Simulation summary

crystal & case & theory & remark & result \\
\hline
short-circuited TaN(111)/Pca2_1-Hf$_{0.5}$Zr$_{0.5}$O$_{2}$(001)/TaN(111) heterostructure with each electrode terminated by its Ta plane & 8 cation planes thick, ordered alloy, rock-salt TaN strained to fit the film, abrupt single-domain model, polarization counted from cubic fluorite, with 1/2 O removed and 1/2 F added for each outermost cation at its top interface, at the bottom electrode & TASK on r²SCAN+rVV10 geometries & the same calculation in r2SCAN+rVV10 missed its lab check; an electrode reconstructed; includes any change in the interface's bonding & change in electron Schottky barrier height on polarization reversal (P away from minus toward the electrode) -0.99 eV \\
shorted FeCAP made of (001)-oriented Pca21 Hf$_{0.5}$Zr$_{0.5}$O$_{2}$ and W(110) electrodes & 8 cation planes thick, ordered alloy, bcc W strained to fit the film, abrupt single-domain model, polarization counted from cubic fluorite, with 1/2 F added for each outermost cation at its top interface, at the bottom electrode & TASK on r²SCAN+rVV10 geometries & the same calculation in r2SCAN+rVV10 missed its lab check; includes any change in the interface's bonding & change in electron Schottky barrier height on polarization reversal (P away from minus toward the electrode) -0.45 eV \\
shorted MIM capacitor with a wurtzite Al$_{0.67}$Sc$_{0.33}$N(0001) dielectric and W(110) electrodes & 8 cation planes thick, ordered alloy with zigzag chains of the rarer cation, bcc W strained to fit the film, abrupt single-domain model, with 1 N added for each outermost cation at its top interface, at the bottom electrode & PBEsol on r²SCAN+rVV10 geometries & the same calculation in r2SCAN+rVV10 missed its lab check; an electrode reconstructed; includes any change in the interface's bonding & change in electron Schottky barrier height on polarization reversal (P away from minus toward the electrode) -0.26 eV \\
shorted FeCAP made of (111)-oriented Pca21 Hf$_{0.5}$Zr$_{0.5}$O$_{2}$ and Ru(0001) electrodes & 6 cation planes thick, ordered alloy, hcp Ru strained to fit the film, abrupt single-domain model, polarization counted from cubic fluorite, with Sc in place of all the outermost cations and 1/2 O removed for each outermost cation at its top interface, at the top electrode & LDA on r²SCAN+rVV10 geometries & the same calculation in r2SCAN+rVV10 missed its lab check; includes any change in the interface's bonding & change in electron Schottky barrier height on polarization reversal (P away from minus toward the electrode) 0.05 eV \\
metal-ferroelectric-metal stack of (111)-oriented Pca2_1 Hf$_{0.5}$Zr$_{0.5}$O$_{2}$ and Pt(111) electrodes at zero bias & 6 cation planes thick, ordered alloy, fcc Pt strained to fit the film, abrupt single-domain model, polarization counted from cubic fluorite, with Ta in place of all the outermost cations and 1/2 O added for each outermost cation at its top interface, at the top electrode & PBEsol with a finer k-mesh on r²SCAN+rVV10 geometries & the same calculation in r2SCAN+rVV10 missed its lab check; an electrode reconstructed; includes any change in the interface's bonding & change in electron Schottky barrier height on polarization reversal (P away from minus toward the electrode) -0.20 eV \\
short-circuited TiN(111)/Pca2_1-Hf$_{0.5}$Zr$_{0.5}$O$_{2}$(001)/TiN(111) heterostructure with each electrode terminated by its Ti plane & 8 cation planes thick, ordered alloy, rock-salt TiN strained to fit the film, abrupt single-domain model, polarization counted from cubic fluorite, with Ru in place of the metal of the electrode's first plane at its top interface, at the top electrode & r²SCAN+rVV10 & this method missed its lab check; includes any change in the interface's bonding & change in electron Schottky barrier height on polarization reversal (P away from minus toward the electrode) -1.34 eV; effective screening length -0.103 Å \\